Calculated properties

Calculations on Zn diffusion along the coincident-site Ru(0001)/TiN(111) heterointerface (Ti-terminated TiN) (surface cell ratio 16:13, misorientation 13.9°, ε1 = 0.3% and ε2 = 0.3% in TiN) with RPBE (remark: the same calculation in r2SCAN missed its lab check; an idealized interface) yield an E_m of the substitutional Zn–Ru vacancy pair along [2-1-10] of 1.96 eV and an E_m of the substitutional Zn–Ru vacancy pair along [01-10] of 1.96 eV.